Crystal  Space group  Case  experiment  Method  Remark  Result
S3Sc2  #164  -  S3Sc2 (Fddd): formation enthalpy -1171.5 kJ/mol (298 K)  rMS-RPBEl  doubtful: it includes the strain energy of another functional's geometry  formation energy -1.84 eV atom⁻¹
Ge6Ni6Y  #191  -  -  DFT-PBEsol  without LO-TO splitting  highest phonon wavenumber at q = 0 (without LO–TO splitting) 326 cm^-1
CGe13  #119  Sb on the Ge site (Sb_Ge) (site 4 of 7), 1 out of 26  -  PET-OMat-S (machine-learned potential)  -  energy of substitution 0.71 eV
Ba2O2S2Si(010) surface  #11  6.1-Å-thick slab  -  MS-PBEl  -  E_vac − E_VBM 4.77 eV
NbCoAs  Pnma  (010) surface, 7.4 Å film  -  DFT-PBEsol  -  mean NN distance 2.382 angstrom; extent of the slab's atomic coordinates along the surface normal 6.043 angstrom; minimum atomic pair distance r_min 2.272 angstrom
HfInNb  #107  -  -  DFT-HSE06  doubtful: it includes the strain energy of another functional's geometry  formation energy -0.07 eV atom⁻¹
BiLaO3(010) surface  #14  6.3-Å-thick slab  -  DFT-PBEsol  -  E_vac − E_CBM 2.27 eV
AlCuY  #157  In on the Al site (In_Al), 1 out of 9  -  TM  -  near-Fermi-level density of states (DOS, window half-width ≈ 0.4 eV) 0.579 states/eV per atom
TaCu2Al  P4/mmm  (110) surface, 8.1 Å film  -  r²SCAN+SOC  doubtful  near-Fermi-level density of states (DOS, window half-width ≈ 0.2 eV) 0.519 states/eV per atom
Au4In2Sb  R-3m  (10-11) surface, 12.5 Å film  -  DFT-r2SCAN  -  mean NN distance 2.745 angstrom; extent of the slab's atomic coordinates along the surface normal 12.22 angstrom; minimum atomic pair distance r_min 2.684 angstrom
tetragonal scheelite BiO4V  #88  -  -  HISS+SOC  -  calculated largest eigenvalue gap in the neighborhood of the Fermi level 3.709 eV; calculated gap between the highest occupied and lowest unoccupied levels 3.709 eV
rock-salt ScSe  -  N on the Se site (N_Se), 1 out of 16  -  DFT-r2SCAN  -  near-Fermi-level density of states (DOS, window half-width ≈ 0.4 eV) 0.593 states/eV per atom